First-principles data

Formula & Space group & System & Theory & Remark & Surface energy per unit area [J m-2] & measured \\
\hline
bismuth indium sulfide (BiIn$_{3}$S$_{6}$) & P2$_{1}$/m & (010) facet, 7.7 Å thin film & HISS+SOC & doubtful: it includes the strain energy of another functional's geometry & 0.35 & - \\
Ti$_{4}$NbGa$_{3}$ intermetallic & I4/mcm & (101) facet, 11.2 Å thin film & HSE06 & doubtful: it includes the strain energy of another functional's geometry & 1.96 & - \\
Sr$_{2}$CaMg$_{3}$ intermetallic & P4/mmm & (110) facet, 11.5 Å thin film & r2SCAN+rVV10 & - & 0.61 & - \\
yttrium zirconium nitride (YZrN$_{2}$) & P4/mmm & (110) facet, 7.0 Å thin film & WC & doubtful: it includes the strain energy of another functional's geometry & 1.37 & - \\
iron hafnium fluoride (Fe$_{2}$HfF$_{8}$) & I$\bar{4}$2m & (110) facet, 7.0 Å thin film & r2SCAN+rVV10 & - & 0.87 & - \\
Mo$_{2}$RhNi intermetallic & Pmmm & (110) facet, 4.4 Å thin film & HSE06 & doubtful: it includes the strain energy of another functional's geometry & 2.49 & - \\
SmNi2Si2 (100) & I4/mmm & 4.0 Å slab & PBEsol & - & 1.67 & - \\
Zr$_{5}$NiZn$_{4}$ intermetallic & P4/mmm & (110) facet, 9.2 Å thin film & HSE06 & doubtful: it includes the strain energy of another functional's geometry & 1.75 & - \\
manganese titanium selenide (Mn$_{2}$TiSe$_{4}$) & Cm & (010) facet, 3.5 Å thin film & r2SCAN & - & 0.19 & - \\
TaCo5 & Cmmm & (100) surface, 7.1 Å film & HSE06 & doubtful: it includes the strain energy of another functional's geometry & 1.80 & - \\
Co$_{3}$NiCu$_{3}$ intermetallic & Imm2 & (010) facet, 3.5 Å thin film & PBEsol & - & 2.37 & - \\
Sr2In2Al & C2/m & (001) surface, 10.5 Å film & HSE12 & doubtful: it includes the strain energy of another functional's geometry & 0.64 & - \\
IrPdSi2 & Pmc21 & (010) surface, 12.1 Å film & HSE06 & doubtful: it includes the strain energy of another functional's geometry & 1.95 & - \\
Cs$_{2}$PoI$_{6}$ & Fm$\bar{3}$m & (111) facet, 6.8 Å thin film & r2SCAN+rVV10 & - & 0.13 & - \\
La$_{6}$GeTe$_{3}$S$_{2}$ & C2/m & (010) facet, 12.9 Å thin film & r2SCAN & - & 0.82 & - \\
palladium bismuth arsenide (Pd$_{4}$BiAs$_{3}$) & Imm2 & (010) facet, 12.0 Å thin film & r2SCAN & - & 1.01 & - \\
zirconium titanium arsenide (ZrTiAs) & I4/mmm & (100) facet, 5.6 Å thin film & HSE06 & doubtful: it includes the strain energy of another functional's geometry & 2.07 & - \\
TiWCr2N2 & P4mm & (110) surface, 8.3 Å film & LDA & doubtful: it includes the strain energy of another functional's geometry & 2.29 & - \\
FeIr$_{5}$ intermetallic & Cm & (010) facet, 8.1 Å thin film & PBEsol & - & 3.26 & - \\
hafnium nickel germanide (HfNi$_{6}$Ge$_{6}$) & P6/mmm & (10$\bar{1}$1) facet, 3.8 Å thin film & vdW-DF-cx & doubtful: it includes the strain energy of another functional's geometry & 1.77 & - \\
Ti$_{2}$CoCu intermetallic & Fm$\bar{3}$m & (110) facet, 4.2 Å thin film & r2SCAN & - & 1.73 & - \\
GaHgSbTe & R3m & (11$\bar{2}$0) facet, 8.9 Å thin film & r2SCAN & - & 0.29 & - \\
hafnium selenide (Hf$_{2}$Se$_{3}$) & P2$_{1}$/m & (110) facet, 12.7 Å thin film & PET-OMAD-S (machine-learned potential) & doubtful: the cell's symmetry or starting geometry may have kept it from a lower structure & 1.31 & - \\
titanium molybdenum silicide (Ti$_{2}$Mo$_{3}$Si$_{3}$) & Ibam & (100) facet, 9.6 Å thin film & vdW-DF3-opt1 & doubtful: it includes the strain energy of another functional's geometry & 2.95 & - \\
Y2InSn2 & P4/mbm & (100) surface, 3.9 Å film & r2SCAN & - & 0.93 & - \\
Ce$_{2}$Pd$_{2}$Pb intermetallic & P4/mbm & (100) facet, 11.7 Å thin film & WC & doubtful: it includes the strain energy of another functional's geometry & 1.39 & - \\
yttrium lead telluride (Y$_{2}$PbTe$_{4}$) & C2/m & (001) facet, 13.6 Å thin film & HSE12+SOC & doubtful: it includes the strain energy of another functional's geometry & 0.68 & - \\
Ag & - & (311) facet, 4.9 Å thin film & TM & doubtful: it includes the strain energy of another functional's geometry & 1.37 & Ag (Fm-3m): mean surface energy = 1.14 J/m² (crystal-vapor) \\
RuCuZn$_{2}$ intermetallic & Fm$\bar{3}$m & (110) facet, 4.2 Å thin film & N12 & doubtful: it includes the strain energy of another functional's geometry & 1.46 & - \\
CaAu$_{2}$In$_{2}$ intermetallic & I4/mmm & (100) facet, 4.3 Å thin film & r2SCAN+D3(BJ)-ATM & - & 0.87 & - \\
Ca$_{5}$Pd$_{4}$Ag intermetallic & P4/mmm & (110) facet, 9.9 Å thin film & PET-OMAD-S (machine-learned potential) & - & 0.68 & - \\
Ba2MgH6 & Fm-3m & (111) surface, 9.2 Å film & PET-MAD-S 1.6 (machine-learned potential) & - & 0.32 & - \\